DFT results

With r2SCAN ΔSCF on r2SCAN+rVV10 geometries, we obtain for a surface Ru atom (bonded to 9 Ru, and to C of the adsorbate; level with the adsorbate-free surface's top heavy atom; one of 3 alike) beside the adsorbed product of the step OMe* → O* + CH3* (earlier: OMe is adsorbed alone) on Ru(0001) (clean surface) (coverage 0.99 per nm²) (remark: the product may have lower forms) a Ru 3d5/2 core-electron binding energy (CEBE) from E_F on a scale anchored to one measured line of 279.80 eV, a XPS chemical shift of Ru 3d5/2 from the substrate component of -0.19 eV, an initial-state contribution to the substrate-referenced ruthenium 3d5/2 binding-energy shift of -0.15 eV and a final-state (screening) contribution to the Ru 3d5/2 binding energy shift from the substrate line of -0.04 eV.
Calculations on a Ru atom (in C8H10O2Ru; bonded to 6 C, and to 2 Mo of the surface) of reacted tricarbonyl(2,3-dimethylbutadiene)ruthenium (split into C8H10O2Ru (on Mo) and CO (on Mo)) on bare Mo(110) (coverage 0.89 per nm²) with PBEsol ΔSCF on r2SCAN+rVV10 geometries (remark: its lab check passed, but had no case like this; its calibration, in a metal, may not carry over; other products may be lower; less sure for a transition metal in a compound) yield a Ru 3d5/2 core-electron binding energy (CEBE) from E_F on a scale anchored to one measured line of 280.32 eV.